Calculations on W2IrPt (Pmm2) with GGA-PBE yield a near-Fermi-level density of states (DOS, window half-width ≈ 0.2 eV) of 0.508 states/eV per atom and an average Fermi velocity of 5.216 10⁵ m/s.
Calculations on monoclinic BaF₆Ti (P2/m) with GGA-PBE yield a ΔEf of -3.20 eV/atom.
Calculations on orthorhombic AlB₃N₄ (Pmm2) (at 3 GPa) with PBE+D3(BJ) yield a first-shell B bond distance (max.) of 1.576 angstrom and a ΔV/V of -7.501 %.
Calculations on monoclinic CdO₄Zn₃ (Cm) (+1.5% biaxial strain in the (001) plane) with SevenNet-l3i5 (machine-learned potential) yield a volume per atom of 13.6 A^3/atom.